{"formula": "4H-SiC", "sg": "P63mc", "case": "Cr on Si's site, 4H polytype, charge -2, spin 2, on the quasi-cubic site of Si, about C3v symmetry, nucleus: C with 4 Si at 1.87 to 1.92 Å, 4.8 Å from the atom with the most spin, mean of 3 alike", "xc": "r²SCAN on HSE06 geometries", "remark": "in a test radical the isotropic part was over 25% off the all-electron value", "carbon-13 contact hyperfine coupling [MHz]": 2.05, "dipolar part of the ¹³C hyperfine interaction, (A∥ − A_iso)/2 [MHz]": 0.21}